DFT results

Crystal, Space group, Case, Functional, Remark, Result
CuMoFe2Pt4, P4/mmm, +1.5% biaxial strain in the (001) plane, EAM (force field), -, ΔE vs. the undeformed cell 1.951 meV atom⁻¹; average of the two in-plane principal stresses (tension taken as positive) 1.397 GPa
tetragonal PbSiP₂, I-42d, on the lattice of CdSiP2, r²SCAN, -, DOS within ~0.2 eV of EF 0.229 states/eV per atom
rhombohedral Sn₆AgNi, R-3, -, r²SCAN, -, unit cell dimension a 6.445 Å; c-axis length 16.18 Å; mass density 7.519 g/cc; mean NN distance 2.572 Å
Ag3Pd3InSb, Imm2, -2.4% biaxial strain in the (010) plane, PET-OMat-S (machine-learned potential), -, ΔE vs. the undeformed cell 11.23 meV atom⁻¹; average of the two in-plane principal stresses (tension taken as positive) -4.415 GPa
CuAl8, I4/mmm, -1% biaxial strain in the (001) plane, GGA-PBEsol, -, volume per atom 15 Å³ per atom
orthorhombic AlAuO₂, Pna2₁, -, vdW-DF-C09, -, electron effective mass 0.97 m_e
Zn2Ni12CuAg, Cmmm, -, SevenNet-0 (machine-learned potential), -, lowest optical phonon frequency at Γ (imaginary shown as negative) 84.84 cm-1
orthorhombic trilead tetraoxide, Pbam, -, HSE12s, -, theoretical lowest direct bandgap 2.728 eV; reciprocal of the direction-averaged inverse hole effective mass 0.648 m_e
trigonal TiHfSi₂C₄, P3m1, -, r²SCAN, -, strong-absorption edge at α = 10 × 10⁴ cm⁻¹ 1.416 eV; power reflection coefficient at 589 nm 30.28 %; refractive index n (λ = 589 nm) 3.132; imaginary part of the refractive index at 589 nm 0.946; refractive index n (λ = 193 nm) 2.523; imaginary part of the refractive index at 193 nm 2.038
LiTaPt2, P4/mmm, -, WC, doubtful, average Fermi velocity 5.883 10⁵ m/s
tetragonal In₃Ru, P4₂/mnm, -1.6% uniaxial strain along [100], GGA-PBEsol, "doubtful: the k-points may have missed a band edge, or a crossing of bands", theoretical Eg 0.2 eV
monoclinic HfAg₂S₂Se, C2/m, +1% uniaxial strain along [010], HSE, -, first-shell Se bond distance (max.) 3.118 Å; ⟨ε⊥⟩ -0.331 %
monoclinic AlIn₅P₆, Pm, +0.75% biaxial strain in the (010) plane, GLLB-SC, -, theoretical Eg 1.7 eV
monoclinic Co₂Mg₂Si₃, C2/m, -, PET-OMat-S (machine-learned potential), -, Hill-averaged shear modulus GH 69.74 GPa; E_VRH 172.0 GPa; Poisson's ratio (Voigt–Reuss–Hill average) 0.233; isotropic aggregate VP 6.866 km s⁻¹; vt (polycrystal) 4.050 km s⁻¹; Debye temperature from elastic constants 554.5 K
Co2PtPdSi2, P-4m2, -, rSCAN, -, volume per atom 14 Å³ per atom
tetragonal InPd₅Zr₄, P4/mmm, "+2% uniaxial strain along [110], other dimensions held", HSE, -, DOS within ~0.2 eV of EF 0.653 states/eV per atom; ΔE vs. the undeformed cell 4.108 meV atom⁻¹; axial stress under uniaxial loading (tensile positive) 3.512 GPa